HISS gives a (010)-oriented F8SiZn2 surface [C2/m, No. 12] (t_film = 9.7 Å) a VBM depth below vacuum of 10.97 eV.
PBEsol+D3(BJ) predicts that a (11-20)-oriented BrCl2Cs3 surface [P-3m1, No. 164] (t_film = 9.9 Å) has a VBM depth below vacuum of 5.26 eV.
PBEsol predicts that the (11-20) surface of CoAs2O6 [P-31m] (4.8 Å film) (remark: not the ground state) has a VBM depth below vacuum of 6.21 eV.
r2SCAN gives a (100)-oriented AgIn2PSe2 surface [I-4m2, No. 119] (t_film = 4.2 Å) a VBM depth below vacuum of 4.71 eV.
r2SCAN+SOC predicts that the (001) surface of Ag4SiO4 [P42/n] (9.3 Å film) has a VBM depth below vacuum of 6.29 eV.
HSE03 gives a (100)-oriented AlAs3BGa surface [Imm2, No. 44] (t_film = 11.3 Å) a VBM depth below vacuum of 4.98 eV.
r2SCAN+rVV10 predicts that a nanosheet of SSe3Zr2 [Pmn2_1, No. 31] (4 monolayers) (remark: doubtful) has a VBM depth below vacuum of 5.82 eV.
PBEsol gives a (100)-oriented F6FeMgSn surface [C2, No. 5] (t_film = 10.5 Å) a VBM depth below vacuum of 3.86 eV.
r2SCAN gives the (10-10) surface of AlSiO3 [P-31m] (4.1 Å film) a VBM depth below vacuum of 5.88 eV.
PBEsol gives a (010) thin film of Cl3Li2Tl (about 8 Å thick, orientation given in the ordered crystal's axes, with indium in place of the outermost thallium) a VBM depth below vacuum of 6.21 eV.
HSE06 gives the (100) surface of In4GaP5 [I-4] (13.7 Å film) a VBM depth below vacuum of 4.87 eV.
LDA predicts that a (100)-oriented N2OZr2 surface [I4/mmm, No. 139] (t_film = 12.0 Å) has a VBM depth below vacuum of 5.06 eV.
PBEsol gives a (11-20)-oriented Al5P2Sb3 surface [R3m, No. 160] (t_film = 6.2 Å) a VBM depth below vacuum of 5.10 eV.
PBEsol predicts that a (001) thin film of F8Ni2Pt (about 8 Å thick, orientation given in the ordered crystal's axes, with bromine in place of the outermost fluorine) has a VBM depth below vacuum of 5.72 eV.
r2SCAN gives a (010)-oriented double perovskite La2LiNbO6 surface (t_film = 8.6 Å) a VBM depth below vacuum of 5.70 eV.
r2SCAN predicts that a (110)-oriented Br4CaLi2 surface [C2/m, No. 12] (t_film = 12.1 Å) has a VBM depth below vacuum of 7.30 eV.